{"formula": "Ca2Zr3O8", "sg": "C2/m", "xc": "r2SCAN", "remark": "without LO-TO splitting", "highest Γ-point phonon frequency [cm^-1]": 644}